WF$_{6}$/α-Al$_{2}$O$_{3}$(0001), hydroxylated (terminal OH: 5.1 nm⁻², bridging OH: 5.1 nm⁻²), not dissociated, surface concentration 0.73E14 cm-2
functional: r2SCAN+rVV10
remark: at best metastable, as a reacted form is lower in r2SCAN+rVV10
shortest bond from adsorbate W to surface O: 2.03 Å
shortest bond from adsorbate F to surface Al: 1.84 Å
shortest hydrogen bond (O-H···F, from the surface's H to the acceptor): 2.14 Å
largest change in W-F bond length on adsorption: 0.284 Å